First-principles data

At the HSE06@PBE level, the (11-20) surface of In2GaAlN4 (P3m1) (6.7 Å film) shows a calculated bandgap energy of 1.78 eV.
Experiment gives PbS (Fm-3m) an electron affinity of 4.6 eV (300 K). According to revPBE, hexagonal lead sulphide(11-20) surface (#186) (t_film = 4.1 Å) has an electron affinity of 2.72 eV.
According to LAK, monoclinic HfSeTe (#10) (remark: doubtful: it includes the strain energy of another functional's geometry) has a formation energy per atom of -1.11 eV atom⁻¹.
At the GGA-PBEsol level, orthorhombic calcium diiodide(001) surface (#58) (t_film = 9.1 Å) shows an ionization potential of 6.23 eV.